At the r²SCAN level, 4H-SiC (space group P6₃mc) in which Al replaces 6.25% of the Si atoms (3.0×10²¹ cm⁻³) (periodic array of neutral dopants, site beside 4 C (hexagonal), at the undoped r2SCAN lattice, site symmetry 3m, no spin-orbit coupling) (remark: not checked against measurements; another form is close in energy, and other methods may prefer it) shows a change in energy on doping of the lowest level arising from the conduction band edge splitting of 0.083 eV, a CB-edge spectral weight in the lowest split level of 78 %, a shift of the second-lowest split CBM level upon doping of 0.319 eV and a fraction of conduction-band-edge spectral weight in the second lowest of the split levels of 16 %.